Computed values

[ωB97M-V//ωB97X-D3(BJ)] gaseous Ir(CNMe), name: (methyl isocyanide)iridium: E(cation//cation) − E(cation//neutral) = -0.13 eV, energy change on structural relaxation of the anion after vertical electron attachment = -0.52 eV
[r²SCAN] Al (aluminum) (space group Fm3̄m, no. 225), (111) cleavage with Sb replacing Al atoms at the fracture plane, 3.63 Sb per nm² or 1 per 4 primitive cells of the plane, neutral cell, cut between atomic planes 2.30 Å apart, with Sb on the relaxed surface after cleaving: Bader charge on Sb = -0.80 e, shortest Sb-Al interatomic distance = 2.967 Å, height h_Sb above the highest host surface atom = 0.98 Å
[LAK + Landauer transport] N-decorated Σ5 (210)[001] symmetric tilt GB in face-centred cubic Ir, interstitial, 1.21 solute atoms per nm² (remark: the same calculation in r2SCAN missed its lab check on pure metals' clean boundaries; may not be converged): change in specific resistance relative to the clean grain boundary = 0.058 fΩ m², resistance-area product = 0.545 fΩ m², average probability of electron reflection = 52.4 %, ballistic Landauer conductance per unit area = 0.9614 ×10¹⁵ S/m²
[r²SCAN] N dangling bond with three Ga back bonds close to the interface of HfO₂ on (0001) GaN, 1.1 Å into the GaN from interface 2, the N face, (000-1), of GaN against HfO2, total charge +1, reaction: among the atoms of N-H + H on an anion, a step that breaks N-H, Hf-O, O-H and Hf-H and forms N-Hf, N-H, O-Hf, O-H and Hf-O (remark: one path at one site in one model; may include a change elsewhere in the stack; the H2 is bound to the site; the path dips below its start; not checked against measurements): energy of the initial configuration referenced to the lone neutral dangling bond, a free H₂ molecule and a hole at the GaN VBM = -3.10 eV
[detailed balance with unit sticking on rev-vdW-DF2] Si(CH3)3(OCH(CH2N(CH3)2)(CH3)) adsorbed on Ni(111) (remark: this method missed its lab check on binding energies): lg(k_des/s⁻¹) at T = 200 °C = 4.3, lg(k_des/s⁻¹) at T = 300 °C = 6.9, lg(k_des/s⁻¹) at T = 400 °C = 8.6
[GGA-PBEsol] β-Si3N4(0001) with 6.0 NH2 and 6.0 NH per nm², band of the antisymmetric Si-N stretch of NH bonded to two Si (mixed with the bend of NH bonded to two Si; one mode per cell) at the reacting site after the step N-H* + MoF6 → N-MoF5* + HF, 1.5 nm² cell (remark: such values missed their lab check in r2SCAN+rVV10; the product may have lower forms; less sure, as it couples to atoms that were held): ω_harm = 918 cm^-1
[r2SCAN ΔSCF on r2SCAN+rVV10 geometries] amorphous SiO₂ bearing 4.1 OH groups per square nanometer, O atom (in C7H9O2Si; bonded to H and Si; accepting an H bond from O) of the adsorbed product of the step O-SiPh(OMe)2* + H2O → O-SiPh(OH)(OMe)* + MeOH (earlier: SiPh(OMe)3 binds at O-H and loses OMe as MeOH), coverage 0.69 per nm² (remark: not checked against measurements; one small patch, and a learned potential made the glass; the surface is metastable, as it has a lower form; the product may have lower forms): O 1s core-level shift with respect to O bound to 2 H atoms in gaseous H₂O = -0.80 eV, initial-state component of the O 1s binding energy shift with respect to O coordinated by 2 H atoms in gaseous H₂O = 1.20 eV, final-state component ΔE_final of the O 1s shift from O bonded to 2 H in H₂O gas = -2.00 eV
[r2SCAN-D4//ωB97X-D3(BJ)] the gas-phase dissociative ionization e⁻ + c-C6H12 → C6H11 (SMILES [CH]1CCCCC1) + H⁺ + 2 e⁻, parent molecule: cyclohexane: thermodynamic threshold energy at 0 K = 17.54 eV
[rev-vdW-DF2] BHN(C(CH₃)(NCH₃))(CH₃)* → Me-amd* + BH* on the Rh(111) surface, Me-amd: N,N'-dimethylacetamidinate (remark: this method missed its lab check; only an estimate, as no saddle converged): transition-state energy relative to the adsorbed reactant = 0.79 eV
[ωB97M-V//r2SCAN+rVV10] XeF₂ on Si₀.₅Ge₀.₅(100) whose Si–Ge dimers carry OH on Si and H on Ge, alternating sides along the row, coverage 0.82 per nm², reacted: split into Xe (unbound), F (on Ge) and F (on Si), 2 Xe-F bonds opened (remark: not checked against measurements; one random arrangement of the alloy; other products may be lower): reactive adsorption energy relative to the gas-phase molecule (negative = exothermic) = -6.93 eV
[r2SCAN+rVV10] a-TiO₂, reaction Ti-O + H2 → Ti-H + H-O of one molecule with one Ti-O bond, at one 1.82 Å bond picked for a low product, with the attacked Ti bonded to 5 O, and the leaving O to 2 Ti at an angle of 146° to the bond, with the molecule beside it, before it reacts (remark: a learned potential made the glass; other bonds change too): atoms-in-molecules (AIM) charge on the Ti undergoing attack = 2.26 e, partial charge (Bader) on the leaving O = -1.20 e, Bader effective charge of the attacking H atom from the molecule = 0.02 e, QTAIM charge of the transferred H atom = -0.02 e
[r2SCAN on r2SCAN+rVV10 geometries] amorphous Al₂O₃ bearing 7.2 OH groups per square nanometer, intact adsorbed acetone, coverage 0.90 per nm² (remark: one small patch, and a learned potential made the glass; the surface is metastable, as it has a lower form): change in vacuum level on adsorption (after minus before) = -1.00 eV
[HSE] P21/c monoclinic ZrO₂ with 6.25% Gd and 6.25% Ga cation-site substitution and 3.12% compensating O-site vacancies, stress-free, one quasi-random Zr28Gd2Ga2O62 cell: one third of the trace of the static dielectric tensor at fixed strain = 19.3, smallest principal value of ε_r^S (static) = 16.8, intermediate principal static dielectric constant (strain-clamped) = 20.0, highest principal static relative permittivity at constant strain = 21.2
[ωB97M-V//ωB97X-D3(BJ)] H atom elimination from SiH₂F₂ upon gas-phase electron capture to leave the SiHF₂⁻ anion (remark: not checked against measurements): thermodynamic threshold energy at 0 K = 2.27 eV
[transition-state theory on rev-vdW-DF2//r2SCAN+rVV10] amorphous HfO2 with 6.7 OH per nm², reaction O-H* + HfCp2Me2 → O-Hf(C5H5)Me2* + CpH (HfCp2Me2 = bis(cyclopentadienyl)dimethylhafnium) at a full inhibitor layer of (dimethylamino)trimethylsilane (bound by SiMe3(NMe2) + H* → SiC3H9* + C2H7N; 2.5 per nm²), 1.19 nm² cell, gas at 10 Pa (remark: not checked against measurements; from a constrained structure, not a true saddle; one patch of a glass that a learned potential made; with estimated vibrations): common logarithm of the net per-site reaction rate in s⁻¹ at 150 °C, competition from other reactions ignored = -24.6, common logarithm of the net per-site reaction rate in s⁻¹ at 250 °C, competition from other reactions ignored = -20.4, common logarithm of the net per-site reaction rate in s⁻¹ at 350 °C, competition from other reactions ignored = -17.5
[r2SCAN on r2SCAN+rVV10 geometries] bare monoclinic ZrO2(-111), O atom (in OH; bonded to H, and to Zr of the surface; accepting an H bond from O) of reacted H2O (split into OH (on Zr) and H (on O)), coverage 0.75 per nm² (remark: other products may be lower): net Bader charge of the oxygen atom in the ground state = -1.27 e, Bader charge of O with the core hole (hole charge included) = -0.77 e, Bader electron gain ΔN of the adsorbate in response to core ionization (overestimates the transferred charge) = 0.29
[LDA + Landauer transport] fcc-Rh(111)/rs-TiN(001)/fcc-Rh(111) with a 6-atomic-layer TiN film, listed from the bottom up, matched at 16:11:16 surface cells, strained by up to 1.6%, each crystal's close-packed rows turned from the last one's by 4° then 4°, the two leads twinned (remark: the same calculation in r2SCAN missed its lab check on sharp joins of pure metals; an idealized interface; its magnetic state is unsure): RA_↑ = 7.60 fΩ m², RA_↓ = 7.60 fΩ m²
[r2SCAN + spin-orbit coupling] GaPPd₅ (space group P4/mmm, no. 123), r2SCAN structure (remark: the lattice has imaginary phonons at 295 K in one or more functionals): mean Fermi velocity v_F = 7.28 ×10⁵ m/s
[transition-state theory on r2SCAN+rVV10] Si(100)-(2×1), with one Cl on each dimer atom, reaction Cl* + BuSH → SBu* + HCl (BuSH = butanethiol), 1.18 nm² cell, gas at 10 Pa (remark: this method missed its lab check on sticking probabilities; the saddle covers only part of the step): k_B T² d ln k/dT for the reaction from the adsorbed state at 250 °C = 0.74 eV, log10 of the frequency factor for reaction of the adsorbed molecule in s⁻¹ at 250 °C = 10.8, common logarithm of the forward reaction rate coefficient (per second, from the adsorbed state) at 250 °C = 3.7, lg(k_rev/s⁻¹), T = 250 °C = 9.3, lg of the reactive collision probability at the surface at 250 °C = -10.3
[PBEsol on r2SCAN+rVV10 geometries] Al_Hf–V_O pair at the 180° domain wall lying in the (010) plane of the polar o-phase (Pca2₁) of Hf₀.₅Zr₀.₅O₂, with the tetragonal pattern reversed and the polar layers in register, which is locally Pbca, cations ordered in planes that alternate along c, charge +1, defect at (0, 0, 0) and (-0.25, -0.25, -0.25) of the non-polar parent's cell, 3-fold O site, one defect per 53 Å² of wall, wall moving with oxygen crossing the cation plane (remark: not checked against measurements): pristine-wall migration barrier for the same area of wall = 0.729 eV
[r2SCAN+rVV10] vacancy-compensated Mg-doped Hf₀.₅Zr₀.₅O₂ in the antipolar Pbca structure, 3.12% Mg on cation sites, 1.56% V_O on O sites, clamped to the polar phase's (001) plane at 0% biaxial strain, in its own lowest orientation, one quasi-random Zr16Hf15MgO63 cell (remark: not checked against measurements): shortest cell edge in the pseudocubic setting = 5.038 Å, intermediate pseudocubic lattice constant = 5.066 Å, longest pseudocubic lattice constant = 5.241 Å
[r2SCAN+rVV10] short-circuited VN(111)/Hf₀.₅Zr₀.₅O₂(111)/VN(111) capacitor with a ferroelectric Pca2_1 film and N-terminated electrodes, 6 cation planes thick, ordered alloy, rock-salt VN strained to fit the film, abrupt single-domain model, polarization counted from cubic fluorite (remark: not checked against measurements; the electrode is strained by up to 6.9%; an electrode reconstructed): P_⊥ (E = 0, mid-film structure, vs. cubic fluorite) = 29.5 μC/cm², electric displacement at the centre of the film = 29.0 μC/cm², through-thickness strain in the middle of the film relative to bulk strained to the same in-plane lattice = 0.0 %
[ωB97M-V//ωB97X-D3(BJ)] electron-induced dipolar dissociation of gaseous RuF(CO)₃ into F⁻ and Ru(CO)₃⁺ (remark: not checked against measurements): thermodynamic threshold energy at 0 K = 8.20 eV
[B3LYP-D4/C-PCM] second transition state in the aqueous cleavage of the Ga-O bond of Ga(OH)2(H2O)-OSn(OH)3 (a cluster model of an oxide of In, Ga, Zn or Sn, such as IGZO or ITO) by HF2⁻, 3 further explicit waters, etchant at 1 mol/L, a path on which the metal first binds the new group; at this point: Ga-O breaks: length of the Ga–O bond to the leaving group = 2.737 Å, magnitude of the imaginary vibrational frequency = 52 cm^-1
[RPBE//rev-vdW-DF2] OH adsorbed on an aluminum-terminated γ-TiAl(110) slab (remark: the same calculation in rev-vdW-DF2 missed its lab check): E_f (vs. H₂O(g), H₂(g)) = -0.87 eV
[r2SCAN+rVV10] hydroxylated bixbyite In₂O₃(111) slab carrying 3.4 bridge-bonded OH per nm², band of the O-H stretch of OH bonded to Hf and In (one mode per cell) at the reacting site after the step O-H* + HfCl4 → O-HfCl3* + HCl, 1.8 nm² cell (remark: the product may have lower forms): d_avg of the bonds involved in the stretching mode = 0.965 Å, longitudinal Cartesian force constant between the bonded atoms = 48.4 eV/Å²
[ωB97M-V/SMD//B3LYP-D4] the aqueous cleavage of the B-O bond of B(OH)2-OPO(OH)2 (a cluster model of borophosphosilicate glass) by water, 3 further explicit waters, in pure water, associative path (remark: this method missed its lab check): electronic energy of the post-reactive complex measured from the reactants at infinite separation = -75.1 kJ/mol
[LAK on r2SCAN geometries] amorphous phase of In-Ga-Zn-O with 5:1:6 cation stoichiometry, O atom (bonded to 4 In; 3.41 Å from the defect) at an O vacancy (charge 0; the missing O was bonded to 3 In and 1 Zn; nearest metals In at 1.5 Å, Zn at 1.8 Å, In at 2.3 Å, In at 2.9 Å and Zn at 3.3 Å) (remark: such values missed their lab check; a learned potential made the glass): ¹⁷O quadrupole coupling C_Q (eQV_zz/h) = -1.49 MHz
[HSE06 on r2SCAN geometries] AlN (aluminum nitride) (space group P6₃mc, no. 186), glide on (0001) with slip vector 1/3[11̄00], in the glide set, under 3% tensile strain along the plane's normal, counting the work against that constant stress (remark: not checked against measurements): unstable stacking energy, atoms relaxed only perpendicular to the fault plane = 2266 mJ/m², GSFE at full slip (normal relaxation only) = 161 mJ/m²
[r²SCAN] amorphous InGaZnO4 of low density (5.53 g/cm³), O atom (bonded to 3 In and 1 Ga; 3.03 Å from the defect) at interstitial H (charge -1; as a hydroxyl; nearest metals Zn at 2.3 Å, In at 2.5 Å, In at 2.6 Å, In at 3.0 Å and Ga at 3.5 Å) (remark: such values missed their lab check; a learned potential made the glass; metals trap two of the electrons, and in HSE06 such forms are almost never as stable as charge +1; includes a lasting rearrangement of the glass): ¹⁷O quadrupole coupling C_Q (eQV_zz/h) = -2.88 MHz, asymmetry η_Q of the quadrupole coupling tensor = 0.29
[HSE06 ΔSCF on r2SCAN geometries] amorphous In-Zn oxide (In:Zn = 1:1), O atom (neighbours Zn at 2.02 Å (which has 3 O), Zn at 2.03 Å (5 O), In at 2.06 Å (5 O), In at 2.15 Å (5 O); 2.67 Å from the defect) at an O vacancy (charge 0; the missing O was bonded to 3 In and 1 Zn; nearest metals Zn at 1.8 Å, In at 2.0 Å, In at 2.5 Å, In at 2.7 Å and Zn at 2.8 Å) (remark: not checked against measurements; a learned potential made the glass): core-electron binding energy shift ΔCEBE of O 1s from the O mean in the defect-free film = 0.21 eV
[scalar-relativistic r2SCAN] free pair of neutral sodium and krypton atoms, lowest electronic state found: E(HOMO) at a distance of 1.8 Å = -2.65 eV, E(HOMO) at a distance of 2 Å = -2.63 eV, E(HOMO) at a distance of 2.2 Å = -2.64 eV, E(HOMO) at a distance of 2.4 Å = -2.68 eV, E(HOMO) at a distance of 2.6 Å = -2.73 eV, E(HOMO) at a distance of 2.8 Å = -2.79 eV